Calculated properties

Task: estimate the DFT-r2SCAN result for an O atom (bonded to 1 In, 2 Ga and 1 Zn; 3.96 Å from the defect) at interstitial H (charge -1; as a hydroxyl; nearest metals Zn at 2.4 Å, Zn at 2.4 Å, Zn at 2.5 Å, In at 2.7 Å and Ga at 2.8 Å) in amorphous form of InGaZnO4 (remark: not checked against measurements; a learned potential made the glass; metals trap two of the electrons, and in HSE06 such forms are almost never as stable as charge +1; includes a lasting rearrangement of the glass; without the cell's charged background, about 0.2 eV higher per unit of positive charge; with the core hole its sign may differ).
Answer: initial-state O 1s binding-energy shift (relative to its element's mean in the defect-free film) 0.39 eV and initial-state O 1s binding-energy shift (relative to the same atom without the defect) 0.05 eV